First-principles data

wurtzite AlN with Mg on 16.7% of the cation sites and Hf on 16.7% of the cation sites, stress-free, one quasi-random Al32Mg8Hf8N48 cell, lowest unconstrained path found for polarization reversal in 48 formula units by r2SCAN+rVV10 (remark: not checked against measurements) → polarisation switching barrier 62.7 meV per formula unit
polar orthorhombic (Pca21) Hf0.5Zr0.5O2 with Sc on 6.25% of the cation sites and compensating vacancies on 1.56% of the O sites, uniform switching with polar-spacer interchange, (001) film, ε_biax = -2%, one quasirandom Hf15Zr15Sc2O63 cell by HSE06 on r2SCAN+rVV10 geometries (remark: not checked against measurements) → polarisation switching barrier 52.6 meV per formula unit
wz-ZnO with a cation-site Mg concentration of 66.7%, film orientation (0001), biaxial strain 0%, one Mg32Zn16O48 SQS, switching path: uniform, via layered hexagonal by HSE06 on r2SCAN+rVV10 geometries (remark: not checked against measurements) → polarisation switching barrier 169.7 meV per formula unit
wz-Al0.83Sc0.17N with a cation-site Lu concentration of 16.7%, fully relaxed, one Al32Sc8Lu8N48 SQS, lowest unconstrained polarization switching pathway found for 48 f.u. by r²SCAN (remark: not checked against measurements) → polarisation switching barrier 56.6 meV per formula unit
Ti-substituted Pca2₁ ZrO2, 6.25% of cation sites, (001)-oriented film at -1% biaxial strain, single Zr30Ti2O64 special quasirandom structure, lowest unconstrained polarization-switching path found for 32 formula units by HSE06 on r2SCAN+rVV10 geometries (remark: not checked against measurements; the path passes a structure below both polar states) → polarisation switching barrier 35.8 meV per formula unit
polar orthorhombic (Pca21) Hf0.5Zr0.5O2 with Gd on 6.25% of the cation sites and compensating vacancies on 1.56% of the O sites, no applied stress, one quasirandom Hf15Zr15Gd2O63 supercell, single-domain homogeneous reversal by way of the T phase (P4_2/nmc) by HSE06 on r2SCAN+rVV10 geometries (remark: not checked against measurements; the tetragonal structure is distorted) → polarisation switching barrier 48.2 meV per formula unit
polar orthorhombic (Pca21) HfO2 with Co on 6.25% of the cation sites and compensating vacancies on 3.12% of the O sites, fully relaxed, one Hf30Co2O62 SQS, lowest unconstrained polarization switching pathway found for 32 f.u. by r²SCAN (remark: not checked against measurements) → polarisation switching barrier 37.6 meV per formula unit
polar orthorhombic (Pca21) ZrO2 with Gd on 6.25% of the cation sites and compensating vacancies on 1.56% of the O sites, (001)-oriented film at -2% biaxial strain, single Zr30Gd2O63 special quasirandom structure, lowest unconstrained polarization-switching path found for 32 formula units by r²SCAN (remark: not checked against measurements) → polarisation switching barrier 20.2 meV per formula unit
wz-ZnO with a cation-site Mg concentration of 66.7%, fully relaxed, one Mg32Zn16O48 SQS, lowest unconstrained polarization switching pathway found for 48 f.u. by r2SCAN+rVV10 (remark: not checked against measurements; the path passes a structure below both polar states; its saddle is one of uniform reversal) → polarisation switching barrier 17.4 meV per formula unit
polar orthorhombic (Pca21) HfO2 with Lu on 3.12% of the cation sites and Ta on 3.12% of the cation sites, all stresses relaxed to zero, one SQS model Hf30LuTaO64, homogeneous (not domain-wall) switching with polar and spacer layers swapped by DFT-LDA (remark: not checked against measurements; another path to the same state is lower) → polarisation switching barrier 130.0 meV per formula unit
wz-AlN with a cation-site B concentration of 16.7%, film orientation (0001), biaxial strain -3%, one Al40B8N48 SQS, switching path: uniform, via layered hexagonal by GGA-PBEsol (remark: not checked against measurements) → polarisation switching barrier 471.7 meV per formula unit, relative energy of the reversed state (initial state = 0, dopants not redistributed) 1.1 meV per formula unit
Si-substituted Pca2₁ Hf0.5Zr0.5O2, 6.25% of cation sites, Hf15Zr15Si2O64 SQS (one configuration), (001) film strained biaxially by -3%, collective polarization reversal, anions crossing the cation planes, Pbcm-mediated by DFT-LDA (remark: not checked against measurements) → polarisation switching barrier 123.8 meV per formula unit, relative energy of the reversed state (initial state = 0, dopants not redistributed) 10.8 meV per formula unit, Psp (half the switching charge along c) 74.0 μC/cm²